Computed values

Ti4Fe6CoAl (P-3m1, #164) | r2SCAN | mean energy of a set of vacancies: 2.28 eV
WRu2Os (Cmcm, #63) | r2SCAN | mean energy of a set of vacancies: 3.09 eV
LaAl2 (P6_3/mmc, #194) | r2SCAN | mean energy of a set of vacancies: 1.32 eV
Ta4Co8Ga3Al (I4/mmm) | r2SCAN | mean energy of a set of vacancies: 1.80 eV
Sc5Si3 (P6_3/mcm, #193) | r2SCAN | mean energy of a set of vacancies: 2.07 eV
TiNb2Al3 (P4/mmm, #123) | r2SCAN | mean energy of a set of vacancies: 2.09 eV
Y2Ir3Al9 (Cmcm, #63) | r2SCAN | mean energy of a set of vacancies: 2.43 eV
Zr4Fe7Si (P-3m1, #164) | r2SCAN | mean energy of a set of vacancies: 2.79 eV
ScTiSb (P6_3/mmc, #194) | r²SCAN+rVV10 | mean energy of a set of vacancies: 0.01 eV
CaY2Sb3 (Immm, #71) | r2SCAN | mean energy of a set of vacancies: 1.47 eV
MnFeSi2 (P2_1, #4) | r2SCAN | mean energy of a set of vacancies: 1.13 eV
V2Tc (P-3m1, #164) | r2SCAN | mean energy of a set of vacancies: 3.17 eV
C15 TaBe2 | r2SCAN | mean energy of a set of vacancies: 2.27 eV
LuGe2 (Cmmm, #65) | r2SCAN | mean energy of a set of vacancies: 1.37 eV
Zr4Fe3RuGe4 (P-42m, #111) | r2SCAN | mean energy of a set of vacancies: 2.21 eV
Zr2Al5Ge (Cmmm, #65) | PBEsol | mean energy of a set of vacancies: 1.97 eV